Computed values

formula & symmetry & theory & result \\
\hline
Zr3Ir2CuAl3 & P-62m & DFT-r2SCAN & interband imaginary permittivity ε″ at 0.5 eV 15; interband imaginary permittivity ε″ at 0.75 eV 36; interband imaginary permittivity ε″ at 1 eV 41; interband imaginary permittivity ε″ at 1.25 eV 39; interband imaginary permittivity ε″ at 1.5 eV 38; interband imaginary permittivity ε″ at 2 eV 24 \\
Y4ScCu5 & P4/mmm & DFT-r2SCAN & interband imaginary permittivity ε″ at 3 eV 6.6; interband imaginary permittivity ε″ at 5 eV 8.1 \\
B$_4$IrSc & Pbam & DFT-r2SCAN & interband imaginary permittivity ε″ at 0.5 eV 31; interband imaginary permittivity ε″ at 0.75 eV 23; interband imaginary permittivity ε″ at 1 eV 26; interband imaginary permittivity ε″ at 1.25 eV 23; interband imaginary permittivity ε″ at 1.5 eV 12; interband imaginary permittivity ε″ at 2 eV 12 \\
ThCr2Si2-type Co$_2$P$_2$Sm & - & DFT-r2SCAN & interband imaginary permittivity ε″ at 3 eV 10; interband imaginary permittivity ε″ at 5 eV 9.7 \\
Co$_2$Ti$_2$Zn & P4/mbm & DFT-r2SCAN & interband imaginary permittivity ε″ at 0.5 eV 93; interband imaginary permittivity ε″ at 0.75 eV 44; interband imaginary permittivity ε″ at 1 eV 28; interband imaginary permittivity ε″ at 1.25 eV 28; interband imaginary permittivity ε″ at 1.5 eV 25; interband imaginary permittivity ε″ at 2 eV 26 \\
Nb$_2$Si$_5$W$_4$ & Ibam & DFT-r2SCAN & interband imaginary permittivity ε″ at 3 eV 17; interband imaginary permittivity ε″ at 5 eV 12 \\
Cu$_{14}$GaIn & P4/mmm & DFT-r2SCAN & interband imaginary permittivity ε″ at 0.5 eV 84; interband imaginary permittivity ε″ at 0.75 eV 30; interband imaginary permittivity ε″ at 1 eV 14; interband imaginary permittivity ε″ at 1.25 eV 7.0; interband imaginary permittivity ε″ at 1.5 eV 4.1; interband imaginary permittivity ε″ at 2 eV 4.8 \\
Sb$_3$Tm$_5$ & Pnma & r2SCAN+rVV10 & interband imaginary permittivity ε″ at 3 eV 12; interband imaginary permittivity ε″ at 5 eV 9.8 \\